Simulation summary

With DFT (LDA), we obtain for Li2PdGa (space group F-43m) a ΔH_f of -0.57 eV per atom.